Simulation summary

At the r2SCAN level, Ag₃Sn₆As in #11 shows a ρ of 6.50 g/cm3, a ΔE vs. competing phases of 51 meV per atom, a crystal binding energy relative to isolated atoms of 3.07 eV per atom and a DOS(EF) of 0.14 per eV per atom. At the r2SCAN+rVV10 level, NbCo₂CdP₃ in #25 shows a ρ of 6.42 g/cm3, a ΔE vs. competing phases of 290 meV per atom, a crystal binding energy relative to isolated atoms of 4.44 eV per atom and a DOS(EF) of 0.51 per eV per atom.